DFT results

Calculations on the Si–Si bond-breaking reaction in H2O solution between the OH⁻ anion and an edge Si(OH)F-Si unit of the H-saturated Si10 cage representing a silicon (100) facet (3 additional explicit water molecules, 1 M etchant, associative mechanism) with LC-ωPBE-D3(BJ)/SMD//B3LYP-D4 (remark: this method missed its lab check; the change with temperature is unreliable) yield a log10 k (Eyring, per bond, k in s⁻¹, 80 °C, 1 M etchant) of 3.5.
Calculations on H₃O⁺-assisted Ge–O bond scission of Ge(OH)₃-OH by aqueous HF (3 additional explicit water molecules, 1 M preassociated etchant, associative pathway) with r2SCAN-D4/SMD//B3LYP-D4 (remark: this method missed its lab check; the change with temperature is unreliable) yield a log₁₀(k_TST/s⁻¹) per bond (80 °C, [preassociated etchant] = 1 M) of 6.8.
With DLPNO-CCSD(T)/CBS//B3LYP-D4 plus ωB97M-V/SMD solvation, we obtain for the Si–H cleavage reaction of Si(OH)₂F-H with OH⁻ in water (3 additional explicit water molecules, 1 M etchant, associative mechanism) (remark: this method missed its lab check; the change with temperature is unreliable) a log10 k (Eyring, per bond, k in s⁻¹, 80 °C, 1 M etchant) of 5.0.
Calculations on splitting of SiF₃–CH₃ (a cluster mimicking low-k organosilica) at the Si–C bond by HF under aqueous conditions (1 further explicit water, etchant at 1 mol/L, associative path) with PBE0-D3(BJ)/SMD//B3LYP-D4 (remark: this method missed its lab check; the change with temperature is unreliable) yield a log10 k (Eyring, per bond, k in s⁻¹, 80 °C, 1 M etchant) of -9.6.